amorphous SiO2 with 4.1 OH per nm², etch step (*O)3Si(OH) + HF(g) + H2O(g) → (*O)3SiF + H2O(g) + H2O(g) (HF replacing OH, with H2O as the proton's relay), at a site where one Si atom starts bonded to O at 1.59, O at 1.61, O at 1.64, O at 1.65 Å, 1.45 nm² cell; r2SCAN+rVV10 (remark: not checked against measurements; one patch of a glass that a learned potential made; one site of one small amorphous model; the surface is metastable, as it has a lower form); combined adsorption energy of the two reactant molecules before reaction (negative = exothermic): -1.41 eV; energy of reaction between the separated reactants and the separated products: -0.29 eV; reaction energy to the adsorbed products, referenced to the separated reactants, excluding desorption: -1.05 eV; E_des of both gaseous products: 0.76 eV